DFT results

A surface Ru atom (bonded to 9 Ru, and to O of the adsorbate; 0.1 Å above the adsorbate-free surface's top heavy atom; one of 3 alike) beside intact adsorbed Hf(OMe)4 on bare Ru(0001) (coverage 0.99 per nm²) was studied in r2SCAN+rVV10, where its minimum bond distance r<sub>min</sub>(Ru–Ru) equals 2.63 Å, its d<sub>max</sub>(Ru–Ru) equals 2.76 Å and its Ru(surface)-O(adsorbate) bond distance equals 2.15 Å.